PET-OMAD-S (machine-learned potential) run on ordered Si0.5Ge0.5 (R-3m) finished: V/N = 21.3 A^3/atom
PET-OMAD-S+D3(BJ) (machine-learned potential) run on ordered In0.5Al0.5Sb (R3m) finished: V/N = 30.6 A^3/atom